DFT results

[rev-vdW-DF2] MoBr₃(ads) on Br-precovered Mo(110) with an Br areal density of 5.3 × 10^14 cm⁻², 1.12 nm² cell: shortest Mo(adsorbate)–Mo(surface) bond length = 2.43 Å, closest Br(ads)–Mo(surf) contact = 2.68 Å, maximum Mo-Br bond length within the adsorbate = 2.66 Å